Computed values

Calculations on the wurtzite InAs(10-10) surface [P63mc, hexagonal] (14.9 Å film) with DFT-PBEsol yield an electron affinity of 4.46 eV. Measurements on InAs (F-43m) find an electron affinity of 4.9 eV (300 K).

Calculations on the monoclinic ordered Mg0.4Cd0.4Hg0.2Te0.2Se0.8(100) surface [C2, monoclinic] (14.5 Å film) with HSE06@PBE (remark: doubtful: the cells may differ in a second way, such as a distortion that only some of them made, so their differences needn't come from the stated change) yield an electron affinity of 4.41 eV.